* Ca3 Cu4 Ge4 (space group #71): r2SCAN+rVV10 energy of formation -0.47 eV/atom
* As15 Be16 Bi1 P16 Si16 (space group #1): r2SCANh energy of formation -0.36 eV/atom
* double perovskite Sr2GdTaO6: r²SCAN energy of formation -3.42 eV/atom
* Al1 Fe2 (space group #12): r²SCAN energy of formation -0.18 eV/atom